Simulation summary

compound; symmetry; theory; Fermi-level DOS projected onto Sr 4d orbitals (per eV per Sr atom); Fermi-level DOS projected onto In 5s orbitals (per eV per In atom); Fermi-level DOS projected onto In 5p orbitals (per eV per In atom)
SrMgIn6; Amm2, No. 38; r2SCAN; 0.54; 0.081; 0.42